DFT results

We ran r2SCAN+rVV10 on Tl4Zr6CCl18 (space group C2/m) and found that its mean Bader charge (Tl) is 0.78 e, its mean Bader charge (Zr) is 1.99 e, its mean Bader charge (C) is -2.45 e and its mean Bader charge (Cl) is -0.70 e.